Calculated properties

Ba6 Ga4 O15 Y2 (P2/c, no. 13) by DFT (r2SCAN) -> hole mass 11° off the bc-plane normal 9.6 m0, hole effective mass at 11° from the c axis 14 m0, m*_h,b 20 m0
Ho3 N1 Te3 (P21/c, no. 14) by r²SCAN+rVV10 -> m*_h (13° off [101]) 0.22 m0, m*_h (9° off [10−1]) 0.71 m0, m*_h,b 1.0 m0
O6 Rb1 Sb1 Te1 (P312, no. 149) by DFT (r2SCAN) -> m_h* (ab plane) 6.7 m0, hole effective mass along the c axis 29 m0
Br8 Hg2 Rb1 Tc1 (P-1, no. 2) by r²SCAN+rVV10 -> hole mass 11° off the bc-plane normal 0.96 m0, hole effective mass at 8° from the c axis 4.4 m0
LiTlReCl6 (P-31c) by r²SCAN+rVV10 -> m_h* (ab plane) 4.3 m0, hole effective mass along the c axis 3.3 m0
HfNF (R-3m) by DFT (r2SCAN) -> m_h* (ab plane) 0.94 m0
Bi1 O12 Tl2 U3 (R-3m, no. 166) by DFT (r2SCAN) -> m_h* (ab plane) 26 m0, hole effective mass along the c axis 6.4 m0
As2 Cs2 O6 Sr1 (R-3m, no. 166) by DFT (r2SCAN) -> m_h* (ab plane) 2.3 m0, hole effective mass along the c axis 0.82 m0
B2 Ba1 O6 Te1 (R-3, no. 148) by DFT (r2SCAN) -> m_h* (ab plane) 3.1 m0, hole effective mass along the c axis 3.5 m0
I4 K1 Na1 Tl2 (P2/m, no. 10) by r²SCAN+rVV10 -> m* of holes at 3° from the normal to (001) 0.52 m0, hole effective mass m_h* at 3° from [100] 1.2 m0, m*_h,b 1.3 m0
Mg5 Mo4 O30 Sr10 W1 (P-1, no. 2) by DFT (r2SCAN) -> hole mass 21° off the (010) normal 1.7 m0, hole effective mass m_h* at 7° from [100] 3.7 m0, m*_h (10° off [1−11]) 3.9 m0
Cs1 S4 Ti1 Y1 (P21/m, no. 11) by r²SCAN+rVV10 -> m*_h,b 0.55 m0, hole effective mass m_h* at 7° from [100] 4.5 m0, m* of holes at 7° from the normal to (001) 23 m0
Al1 O6 Pa1 V1 (P312, no. 149) by DFT (r2SCAN) -> m_h* (ab plane) 4.9 m0, hole effective mass along the c axis 23 m0
CsBaCuF6 (C2/m) by DFT (r2SCAN) -> hole effective mass at 2° from the c axis 12 m0
K3 Rb3 S4 Te2 (P-62m, no. 189) by r²SCAN+rVV10 -> m_h* (ab plane) 7.8 m0, hole effective mass along the c axis 0.62 m0
iron silicon sulfide (Fe2SiS4) (Pnma, no. 62) by DFT (r2SCAN) -> m*_h,b 6.1 m0, hole effective mass along the c axis 6.2 m0, m_h* (∥ a) 17 m0
Br6 K1 Pb1 Pm1 (P-31c, no. 163) by r²SCAN+rVV10 -> m_h* (ab plane) 6.5 m0, hole effective mass along the c axis 7.2 m0
Ag1 Sb1 Se1 (Pnma, no. 62) by r²SCAN+rVV10 -> m*_h,b 0.13 m0, hole effective mass along the c axis 0.53 m0, m_h* (∥ a) 0.92 m0
KAuUTe3 (Cmcm) by r²SCAN+rVV10 -> hole effective mass along the c axis 2.0 m0, m_h* (∥ a) 5.2 m0
K3NaPt2O6 (C2/m) by DFT (r2SCAN) -> hole effective mass m_h* at 4° from [100] 1.2 m0, m*_h,b 1.5 m0, m* of holes at 4° from the normal to (001) 8.1 m0
KTP-type potassium vanadyl phosphate by r²SCAN+U -> hole effective mass along the c axis 7.3 m0, m_h* (∥ a) 14 m0, m*_h,b 17 m0
Ca4 Ge1 Se5 (I4, no. 79) by r²SCAN+rVV10 -> m_h* (ab plane) 4.2 m0, hole effective mass along the c axis 0.31 m0
Fe2 O5 P1 (Pnma, no. 62) by r²SCAN+U -> m*_h,b 18 m0, m_h* (∥ a) 26 m0, hole effective mass along the c axis 35 m0
La3NpO4Cl4 (P4mm) by DFT (r2SCAN) -> m_h* (ab plane) 3.0 m0